1. cubic AlNi [Pm-3m], N at a vacancy of Ni near Ni on Al's site: RPBE (remark: not checked against measurements) formation energy relative to the most stable N site in the extreme Ni-rich limit, where a native defect has zero formation energy 0.00 eV, formation energy relative to the most stable N site in the extreme Al-rich limit, where a native defect has zero formation energy 1.77 eV, formation energy relative to the most stable N site, at the midpoint of the chemical potential range 0.86 eV
2. cubic Rh [Fm-3m], (N_{i} + V_{Rh}) complex: RPBE (remark: not checked against measurements) site energy of N relative to its most favourable site, E_f − E_f,min 0.88 eV
3. CuAl [C2/m], interstitial N next to a vacancy of Al, vacancy on the 4i Al site whose nearest neighbor is Cu at 2.50 Å, cell with β = 125°: RPBE (remark: not checked against measurements; a lower pair with a displaced host atom isn't counted; only metastable, as the same atoms are lower as a pair) formation energy relative to the most stable N site in the extreme Cu-rich limit, where a native defect has zero formation energy 1.49 eV, formation energy relative to the most stable N site in the extreme Al-rich limit, where a native defect has zero formation energy 2.28 eV, formation energy relative to the most stable N site, at the midpoint of the chemical potential range 1.89 eV
4. cubic Al2Pt [Fm-3m], (N_{i} + V_{Al}) complex: RPBE (remark: not checked against measurements; a lower pair with a displaced host atom isn't counted; only metastable, as the same atoms are lower as a pair) formation energy relative to the most stable N site in the extreme Pt-rich limit, where a native defect has zero formation energy 1.57 eV, formation energy relative to the most stable N site in the extreme Al-rich limit, where a native defect has zero formation energy 3.31 eV, formation energy relative to the most stable N site, at the midpoint of the chemical potential range 2.26 eV